Simulation summary

* glassy HfOF2, reaction Hf(C2H5)2* + 2 F* → Hf vacancy + HfF2(C2H5)2(g) at a top Hf atom (originally bonded to 6 F), 1.39 nm² cell: ωB97M-V//r2SCAN+rVV10 (remark: not checked against measurements; one site of one small amorphous model) desorption energy of the volatile etch product 3.31 eV
* zinc blende GaN with Ca on 33.3% of the cation sites and Nb on 16.7% of the cation sites, stress-free, one quasi-random Ga24Ca16Nb8N48 cell: r2SCAN+rVV10 (remark: not checked against measurements) total energy relative to the wurtzite structure 44.8 meV per formula unit
* bare MgO(100), one impact of a neutral 25 eV Ar atom, incident along the normal, aimed at a point 0.1 Å from the middle of the widest gap between the top atoms, on a line that passes 1.40 Å from O at the top and 1.45 Å from Mg at the top, slab at 0 K, depths below the host's highest atom, negative above it: r2SCAN molecular dynamics (remark: the total energy wasn't well conserved; one trajectory, not a mean) Ek(projectile) at t = 37.1 fs 2.46 eV, Ek(projectile) at t = 80 fs 0.02 eV, Ek(projectile) at t = 129.6 fs 7.13 eV, Ek(projectile) at t = 149.4 fs 10.25 eV, Ek(projectile) at t = 158.6 fs 10.45 eV, Ek(projectile) at t = 176.8 fs 10.45 eV
* bare Nb(110) facet, reaction WCl5 → WCl4* + Cl* (dissociative adsorption), 1.23 nm² cell: r2SCAN+rVV10 Bader charge of the reacting Nb atom at the transition state 0.42 e, Bader charge of the reacting W atom at the transition state 0.73 e, Bader charge of the reacting Cl atom at the transition state -0.69 e